DFT results

Task: estimate the r²SCAN result for Ir at the coincidence interface of Cu(111) with bcc Ta(110) (substituting on the most open Cu site, one solute atom per 0.78 nm², matched at 14:10 surface cells, rotated by 10.2°, Ta strained by 3.1% and -2.7%) (remark: not checked against measurements; an idealized interface, with no sites tried inside the Ta).
Answer: impurity segregation energy with respect to the substitutional position in bulk Cu (negative = attractive) -1.18 eV

Q: What does r²SCAN give for P at the Σ19 (331)[1-10] symmetric tilt grain boundary in fcc Cu (most stable interstitial site, one solute atom per 1.11 nm²) (remark: this method missed its lab check)?
A: The impurity segregation energy with respect to the substitutional position in bulk Cu (negative = attractive) is -0.52 eV.

Task: estimate the RPBE result for Ti at the Cu(111)/Ta-terminated rock-salt TaN(111) coincidence interface (one solute atom per 0.72 nm², matched at 13:9 surface cells, rotated by 13.9°, TaN strained by -2.3% and -2.3%) (remark: not checked against measurements; an idealized interface, with no sites tried inside the TaN; the partner has distorted).
Answer: segregation energy at the most stable site, relative to a substitutional site in bulk Cu (negative = favorable segregation) -0.44 eV

Task: estimate the r²SCAN result for Re segregated to the coincidence interface between Cu(111) and Ru(0001) (substituting on the most open Cu site, one solute atom per 0.72 nm², matched at 13:12 surface cells, rotated by 16.1°, Ru strained by -2.7% and -2.7%) (remark: not checked against measurements; an idealized interface, with no sites tried inside the Ru).
Answer: impurity segregation energy with respect to the substitutional position in bulk Cu (negative = attractive) -0.89 eV